DFT results

| compound | space group | system | theory | result |
|---|---|---|---|---|
| LuSeO$_3$F | P-1 | -1% isotropic strain within the (001) plane | r²SCAN | first-shell O bond distance (max.) 1.734 angstrom; lattice strain perpendicular to the (001) planes -0.221 % |
| CO2 | Pbcn | at 4.5 GPa | HSE06+D3 | first-shell O bond distance (max.) 1.160 angstrom; relative volume variation -24.73 % |
| C$_5$FeO$_5$ | C2/c | pressurized to 6 GPa | r2SCAN+D3(BJ) | first-shell O bond distance (max.) 1.143 angstrom; relative volume variation -20.84 % |
| AlGaNb2O8 | Cm | -0.5% uniaxial strain along [001] | r²SCAN | first-shell O bond distance (max.) 2.200 angstrom; mean ε$_{trans}$ 0.154 % |
| ZnNbVO$_6$ | Cm | +2% [100] uniaxial strain | HSE | first-shell O bond distance (max.) 2.083 angstrom; mean ε$_{trans}$ -0.573 % |
| Cs$_4$PtO$_4$ | C2/m | +1.5% isotropic strain within the (001) plane | r²SCAN | first-shell O bond distance (max.) 1.950 angstrom; lattice strain perpendicular to the (001) planes -0.917 % |
| Ba$_4$Mg$_4$AsP$_3$O$_2$ | Amm2 | -4.5% isotropic strain within the (010) plane | HSE | first-shell O bond distance (max.) 2.133 angstrom; lattice strain perpendicular to the (010) planes 0.548 % |
| C$_5$H$_6$N$_2$O$_4$ | P-1 | +1% isotropic strain within the (010) plane | HSE06+D3 | first-shell O bond distance (max.) 1.261 angstrom |
| double perovskite NaLa$_2$TaO$_6$ | - | -0.5% isotropic strain within the (001) plane | HSE | first-shell O bond distance (max.) 1.998 angstrom; lattice strain perpendicular to the (001) planes 0.587 % |
| C$_4$Cl$_6$Ge$_2$O$_4$Ru | P2$_1$/c | pressurized to 3 GPa | HSE06+D3 | first-shell O bond distance (max.) 1.131 angstrom; relative volume variation -17.80 % |
| Sr$_4$NbSb$_3$O$_{14}$ | Cm | +2% isotropic strain within the (001) plane | GGA-PBEsol | first-shell O bond distance (max.) 2.122 angstrom; lattice strain perpendicular to the (001) planes -1.251 % |
| B-Ta2O5 | C2/c | +1% biaxial strain in the (100) plane | HSE | first-shell O bond distance (max.) 2.175 angstrom; lattice strain perpendicular to the (100) planes -0.489 % |
| Ba$_2$Bi$_2$O$_5$ | P2$_1$/c | pressurized to 3 GPa | r²SCAN | first-shell O bond distance (max.) 2.257 angstrom; relative volume variation -5.464 % |
| Nb$_2$O$_5$ (niobia) | P-1 | - | HSE06+D3 | first-shell O bond distance (max.) 2.099 angstrom |
| C$_6$F$_8$O$_4$ | P-1 | +3% [100] uniaxial strain | HSE06+D3 | first-shell O bond distance (max.) 1.382 angstrom |
| RuOCl$_2$ | Immm | pressurized to 4 GPa | r2SCAN+D3(BJ) | first-shell O bond distance (max.) 1.813 angstrom; relative volume variation -8.894 % |
| SrZrO$_3$ (strontium zirconium oxide) | Pnma | -1.2% [100] uniaxial strain | HSE | first-shell O bond distance (max.) 2.098 angstrom; mean ε$_{trans}$ 0.327 % |
| C$_6$H$_4$F$_8$N$_2$O$_6$ | P-1 | -1% [100] uniaxial strain | HSE06+D3 | first-shell O bond distance (max.) 1.424 angstrom |
| MgSiO3 post-perovskite | Cmcm | at 3 GPa | HSE | first-shell O bond distance (max.) 1.795 angstrom; relative volume variation -1.287 % |
| LaY$_2$O$_4$ | Cmcm | -1.5% isotropic strain within the (001) plane | r²SCAN | first-shell O bond distance (max.) 2.556 angstrom; lattice strain perpendicular to the (001) planes 1.369 % |
| Li$_3$PO$_4$ (trilithium phosphate) | Pnma | +2% isotropic strain within the (010) plane | r²SCAN | first-shell O bond distance (max.) 1.549 angstrom; lattice strain perpendicular to the (010) planes -1.625 % |
| RbKC$_2$O$_2$ | Cmcm | -3% [010] uniaxial strain | HSE | first-shell O bond distance (max.) 1.294 angstrom; mean ε$_{trans}$ 0.501 % |
| Sc2TaNbO8 | Pnc2 | at 8 GPa | r²SCAN | first-shell O bond distance (max.) 2.129 angstrom; relative volume variation -3.441 % |
| Pb$_3$MoO$_6$ | C2/m | -1% isotropic strain within the (001) plane | HSE | first-shell O bond distance (max.) 1.953 angstrom; lattice strain perpendicular to the (001) planes 1.204 % |
| HfO$_3$ | Cmcm | -1% isotropic strain within the (010) plane | r2SCAN+D3(BJ) | first-shell O bond distance (max.) 2.172 angstrom; lattice strain perpendicular to the (010) planes 0.832 % |
| C$_{22}$H$_{18}$N$_4$O$_6$S$_2$ | P2$_1$/c | +0.5% [100] uniaxial strain | HSE06+D3 | first-shell O bond distance (max.) 1.228 angstrom |
| C$_{10}$H$_9$NO$_2$ | P2$_1$ | pressurized to 4 GPa | r2SCAN+D3(BJ) | first-shell O bond distance (max.) 1.215 angstrom; relative volume variation -16.27 % |
| C$_4$H$_6$N$_4$O$_3$Se$_2$ | P-1 | pressurized to 1 GPa | HSE06+D3 | first-shell O bond distance (max.) 1.611 angstrom; relative volume variation -5.925 % |
| Pb$_4$Cd$_2$O$_4$BrCl$_3$ | P1 | +1.5% isotropic strain within the (010) plane | r2SCAN+rVV10 | first-shell O bond distance (max.) 2.360 angstrom; lattice strain perpendicular to the (010) planes -1.309 % |
| HfTa$_2$VO$_8$ | C222 | - | r²SCAN | first-shell O bond distance (max.) 2.194 angstrom |
| MoTlOCl$_4$ | C2 | +2% [001] uniaxial strain | r2SCAN+rVV10 | first-shell O bond distance (max.) 1.697 angstrom; mean ε$_{trans}$ -0.667 % |
| C6H11Cl3O2 | P21/c | at 1 GPa | HSE06+D3 | first-shell O bond distance (max.) 0.990 angstrom; relative volume variation -7.111 % |